{"formula": "tungsten rhenium selenide WReSe4", "sg": "Pmmn", "xc": "rVV10", "DOS near EF (about ±0.4 eV) [states/eV per atom]": 0.392, "modulus of rigidity (Hill average) [GPa]": 28.16, "E_Hill [GPa]": 70.42, "Hill-averaged Poisson ratio": 0.250}
{"formula": "intermetallic Hf2Ir", "sg": "I4/mcm", "case": "point defect Ag_Ir, 12.5% Ag", "xc": "LAK", "DOS near EF (about ±0.4 eV) [states/eV per atom]": 0.869}
{"formula": "hafnium zirconium niobium nitride Hf2Zr3NbN6", "sg": "P4mm", "xc": "WC", "DOS near EF (about ±0.4 eV) [states/eV per atom]": 0.344}
{"formula": "PrRu4As12", "sg": "Im-3", "case": "Ir substituting for Ru, 1 in 8", "xc": "r2SCAN", "DOS near EF (about ±0.4 eV) [states/eV per atom]": 0.537, "spin polarization near EF [%]": 41.74, "cell spin magnetic moment [μ_B]": 3.804, "largest local magnetic moment (spin contribution) [μ_B]": 2.080}
{"formula": "silver mercury fluoride AgHgF6", "sg": "P-1", "xc": "HSE06", "DOS near EF (about ±0.4 eV) [states/eV per atom]": 0.121}
{"formula": "NbW2S3Te3", "sg": "Cm", "case": "point defect As_S (site 2 of 3), 1 in 9", "xc": "rVV10", "DOS near EF (about ±0.4 eV) [states/eV per atom]": 0.364}
{"formula": "intermetallic Ni6Cu4Sn3Bi", "sg": "Cm", "xc": "r2SCAN", "DOS near EF (about ±0.4 eV) [states/eV per atom]": 0.511}
{"formula": "Si3GeSn2", "sg": "P3m1", "xc": "optB86b-vdW", "DOS near EF (about ±0.4 eV) [states/eV per atom]": 0.188}
{"formula": "titanium tungsten molybdenum sulfide Ti2WMoS8", "sg": "Pmm2", "case": "neutral point defect V_S (next to 2 Mo and 1 Ti), 24-atom cell", "xc": "rVV10", "DOS near EF (about ±0.4 eV) [states/eV per atom]": 0.504}
{"formula": "Ba2Ti2Fe2As4O", "sg": "Fmmm", "case": "point defect S_As (next to 4 Ti), 1 in 12", "xc": "r2SCAN+SOC", "DOS near EF (about ±0.4 eV) [states/eV per atom]": 0.612}
{"formula": "Mg3Y3CuZnAl", "sg": "P-6", "case": "neutral point defect V_Y, 27-atom cell", "xc": "HSE06", "DOS near EF (about ±0.4 eV) [states/eV per atom]": 0.586}
{"formula": "niobium copper silicide Nb5Cu4Si4", "sg": "I4/m", "case": "point defect Ag_Cu, 1 in 12", "xc": "SOGGA11", "DOS near EF (about ±0.4 eV) [states/eV per atom]": 0.355}
{"formula": "Y8GaSe4S3", "sg": "R-3m", "xc": "r2SCAN", "DOS near EF (about ±0.4 eV) [states/eV per atom]": 0.342}
{"formula": "intermetallic Ti2AlSn", "sg": "P4/mmm", "case": "neutral point defect Al_i, 32-atom cell", "xc": "HSE06", "DOS near EF (about ±0.4 eV) [states/eV per atom]": 0.482}
{"formula": "intermetallic Y3ZnGa2", "sg": "P-3m1", "case": "neutral point defect V_Y (next to 7 Ga and 1 Zn), 36-atom cell", "xc": "HSE06", "DOS near EF (about ±0.4 eV) [states/eV per atom]": 0.472}
{"formula": "CuAs2Se", "sg": "P3m1", "case": "Li substituting for Cu, 1 in 9", "xc": "HSE06+D3(BJ)", "DOS near EF (about ±0.4 eV) [states/eV per atom]": 0.395}